bare Mo(110) surface, surface Mo atom (bonded to H and 10 Mo, and to Si of the adsorbate; level with the adsorbate-free surface's top heavy atom; one of 4 alike) beside the adsorbed product of the step Si2H6 → SiH3* + SiH3*, surface concentration Γ = 0.89 nm⁻² by PBEsol ΔSCF on r²SCAN+rVV10 geometries (remark: its lab check passed, but had no case like this; the product may have lower forms) -> Mo 3d5/2 core-level binding energy relative to E_F (calibrated against one experimental peak) 227.64 eV, molybdenum 3d5/2 core-electron binding energy shift (ΔCEBE) from the same level in the substrate -0.25 eV